Calculated properties

Task: estimate the MACE-MPA-0 (machine-learned potential) result for InGe2N (P63/mmc).
Answer: heat of formation 0.37 eV/atom

Q: What does DFT-PBEsol give for As2 Ni2 Sr1 (#129)?
A: The heat of formation is -0.70 eV/atom.